Calculated properties

1. MoRuIrO6 (space group P3m1), ε_biax = +1% in the (0001) plane, all other strains zero: r2SCAN min. optical phonon freq. at Γ (imag. as negative) 147.2 1/cm
2. vulcanite CuTe (space group Pmmn): rVV10 (remark: doubtful) DOS within ~0.2 eV of EF 0.400 states/eV per atom
3. Hf2TaInC (space group P4/mmm): PET-OMat-S (machine-learned potential) average volume per atom 17.8 A^3/atom
4. ordered Hf0.5Zr0.5B2 (space group Immm), with the lattice vectors of HfTaB4: r2SCAN electron-phonon coupling constant λ 0.117, mean free path le of conduction electrons at 300 K 57.80 nm
5. I4BrCl (space group P1): HSE06+D3(BJ) average volume per atom 38.6 A^3/atom
6. MgPb5 (space group P-62m): PBEsol+SOC average volume per atom 28.7 A^3/atom
7. CoCuAu8 (space group Cmmm): HSE06 (remark: not the ground state; doubtful) E_form -0.04 eV per atom
8. Al4N3P (space group Cm): r2SCAN mh* (harmonic average over directions) 0.402 mₑ
9. Cu3Au-type VPt3, uniaxially strained by -1.5% along [001]: HSE06 min. optical phonon freq. at Γ (imag. as negative) 121.1 1/cm
10. L12 titanium trialuminide: PBEsol bulk modulus K 112 GPa; vs measured: TiAl3 (tI8, I4/mmm): bulk modulus = 105.6 GPa (polycrystal, average of single-crystal constants)
11. CdNiC2O6 (space group R-3), ε_biax = +2% in the (0001) plane, all other strains zero: TASK maximum local spin moment 1.756 Bohr magnetons
12. Hf2Zr2CN3 (space group Pmm2): PET-OMat-S (machine-learned potential) (remark: without LO-TO splitting) highest phonon wavenumber at q = 0 (without LO–TO splitting) 589 1/cm
13. AuInPd2 (space group P4/mmm): PET-OMat-S (machine-learned potential) min. optical phonon freq. at Γ (imag. as negative) 98.19 1/cm
14. MgPb7SSe7 (space group P3m1): r2SCAN (remark: doubtful: the cells may differ in a second way, such as a distortion that only some of them made, so their differences needn't come from the stated change) min. optical phonon freq. at Γ (imag. as negative) 16.90 1/cm
15. In2AlNP2 (space group I-4m2): PET-OMAD-S (machine-learned potential) bulk modulus K 88 GPa
16. Cu3PtCd8 (space group Pm-3m): HISS DOS within ~0.4 eV of EF 0.346 states/eV per atom, frequency of the highest optical mode at Γ in the computed cell 163.0 1/cm, enthalpy of mixing ΔH_mix from the Fm-3m end members PtCd2 and CuCd2 6.787 meV/atom
17. Mg2AuRh (space group Fm-3m): PBEsol average volume per atom 15.7 A^3/atom
18. Li2HgBr4 (space group I-42m): r²SCAN+D4 static dielectric constant ε0 6.5
19. ordered Ba0.5Sr0.5AuP (space group Imm2): HSE06 calculated VBM–CBM gap 0.00 eV
20. Ba4As2HBr (space group R-3m), ε_biax = -1.5% in the (0001) plane: r2SCAN calculated smallest direct gap 1.485 eV
21. CsNa2CuO2 (space group I4/mmm): r2SCAN (remark: doubtful) mh* (harmonic average over directions) 2.926 mₑ
22. ordered Zn0.5Cd0.5P2 (space group Pc): PBEsol bulk modulus K 69 GPa
23. Ti3TaGe2 (space group P-3m1): HSE06 min. optical phonon freq. at Γ (imag. as negative) 132.3 1/cm
24. ordered FrK2I2Br0.5Cl0.5 (space group Cm): TM electron effective mass 0.38 mₑ